Calculated properties

Hf₂Nb₃Pd₃Ti₃Zr in #35 was studied in optPBE-vdW, where its atomic volume equals 18.0 Å3/atom.